Computed values

* CuPt-ordered InGaP2 (No. 160), Ga_i: r2SCAN with HSE06 band edges (remark: further charges may be stable) number of unpaired electrons (q = +3) 0.00, number of unpaired electrons (q = +2) 1, number of unpaired electrons (q = +1) 0.00